First-principles data

| crystal | symmetry | theory | result |
|---|---|---|---|
| Y₂RhIn | P4/mmm, tetragonal | DFT (r2SCAN) | D_calc 7.03 g/cm3; crystal binding energy relative to isolated atoms 4.76 eV atom⁻¹; N(E_F) 0.549 per eV per atom |
| Zn2NF | I-42d | r2SCAN+rVV10 | D_calc 5.23 g/cm3; energy relative to competing phases 21 meV per atom; crystal binding energy relative to isolated atoms 3.27 eV atom⁻¹ |